DFT results

dissociative electron ionisation of isolated Ge(OH) (products: Ge⁺, OH, 2 e⁻) by CCSD(T)//ωB97X-D3(BJ) (remark: not checked against measurements) => thermodynamic energy threshold E_thr at 0 K 12.00 eV
pristine am-InGaZnO4 surface, C atom (bonded to H, 2 C and Pt; one of 3 alike) of intact adsorbed Pt(MeCp)Me3, coverage 0.86 per nm² by PBEsol ΔSCF on r2SCAN+rVV10 geometries (remark: its lab check passed, but had no case like this; one small patch, and a learned potential made the glass) => C 1s core ionization energy (relative to the vacuum level of the surface with no adsorbate, calibrated using one experimental peak) 290.75 eV
pristine ruthenium (0001) substrate, C atom (in C2H5Ga; bonded to 3 H and C) of reacted GaEt3 (split into C2H5Ga (on Ru) and 2 × C2H5 (on Ru)), coverage 0.99 per nm² by PBEsol ΔSCF on r2SCAN+rVV10 geometries (remark: its lab check passed, but had no case like this; other products may be lower; the hole is probably overscreened in this small cell; a charge-transfer final state, so the main line may lie higher) => binding energy of the C 1s photoemission line (zero at the Fermi level, calibrated using one measured line) 284.69 eV
gaseous Ru(EtCp)(CO)2⁻, singlet, anion of: dicarbonyl(ethylcyclopentadienyl)ruthenium by ωB97X-D3(BJ) => zero-point energy EZP 4.279 eV
bare Co(0001), tricarbonyl(trimethylenemethane)ruthenium adsorbed on a full inhibitor layer of ethanol (bound by EtOH → C2H5O* + ½ H2; 5.4 per nm²), less one molecule per cell,, 1.47 nm² cell by r2SCAN+rVV10 (remark: the reference layer relaxed to a lower form) => shortest H···H distance between the molecule and an inhibitor 2.24 Å, precursor Ru height above the top non-hydrogen atom of the undisturbed layer 2.7 Å, net Bader charge on the adsorbed molecule -0.02 e
amorphous Al2O3 surface with an OH density of 7.2 nm⁻², etch step *Al + *OH + HBr(g) → *Al-Br + H2O(g) (HBr turning OH into H2O), 1.11 nm² cell by r2SCAN+rVV10 (remark: not checked against measurements; a better way to the gas may need less; a higher saddle may lie on the way; a lower path may exist; one patch of a glass that a learned potential made; other bonds change too; the saddle covers only a later part of the step; the surface is metastable, as it has a lower form) => overall barrier height with desorption, max(Ej − Ei) for state j after state i 0.55 eV
CH3CCH on Co/Si-terminated CoSi2(110) by detailed balance with unit sticking on rev-vdW-DF2 (remark: this method missed its lab check on binding energies) => desorption rate constant at 200 °C, log10(k/s⁻¹) -8.2, desorption rate constant at 300 °C, log10(k/s⁻¹) -3.6, desorption rate constant at 400 °C, log10(k/s⁻¹) -0.5
SiMe4 adsorbed on bare Si(100), with buckled dimers (p(2×2)), coverage 0.85 per nm², intact by ωB97M-V//r2SCAN+rVV10 (remark: the same calculation in r2SCAN+rVV10 missed its lab check) => E_ads (negative for stable adsorption) -0.60 eV
polar orthorhombic (Pca21) Hf0.5Zr0.5O2 with Ca on 9.38% of the cation sites and compensating vacancies on 4.69% of the O sites, stress-free, one quasi-random Zr15Hf14Ca3O61 cell by r2SCAN+rVV10 (remark: a more distorted form of the stress-free polar phase is lower) => average Z*_Born(Ca) 2.51 e, average Z*_Born(Hf) 5.14 e, average Z*_Born(Zr) 5.27 e, average Z*_Born(O) -2.60 e
Ge(001)-(2×1) with its surface layer replaced by Si, otherwise H-covered, reaction Cl* + H* → HCl(g) (recombinative desorption; both atoms leave one Si atom) with both atoms from the first of two neighbouring top atoms that aren't dimerised (SiH-Cl and SiH-H), 2.56 nm² cell by HSE06-D3(BJ)//r2SCAN+rVV10 with a CCSD(T) cluster correction (remark: r2SCAN+rVV10 missed its lab check on barriers) => forward activation energy 2.88 eV, reverse reaction barrier relative to the adsorbed product state 0.51 eV
monoclinic HfO2 in P21/c, V on Hf's site, charge +1 by r2SCAN meta-GGA => distance between V and its 4th closest O neighbour 1.99 Å, bond-stretching force constant k between V and its 4th closest O atom 0.9 eV/Å², distance between V and its 5th closest O neighbour 2.04 Å, bond-stretching force constant k between V and its 5th closest O atom 0.5 eV/Å², distance between V and its 6th closest O neighbour 2.30 Å, bond-stretching force constant k between V and its 6th closest O atom -3.1 eV/Å²
Al1 C2 Ta3 in P63/mmc, #194 by RPBE (remark: not checked against measurements) => squared Drude plasma frequency (ħω_p)² along a 3.27 eV², cc component of the squared intraband plasma frequency, (ħω_p,cc)² 2.22 eV²